Computed values

Formula  Method  Remark  Exchange rate per path for step descent at 25 °C [s⁻¹]  Exchange rate per path for step descent at 100 °C [s⁻¹]  Exchange rate per path for step descent at 250 °C [s⁻¹]  Exchange rate per path for step descent at 400 °C [s⁻¹]
a single Cu adatom at a close-packed step, with Ta in every second site of its edge, of Cu(100)  transition-state theory on PBEsol  the same calculation in r2SCAN+rVV10 missed its lab check on barriers; the added element's arrangement is assumed; the prefactor is assumed, and may be tenfold off  4.1e+09  1.6e+10  7.6e+10  1.8e+11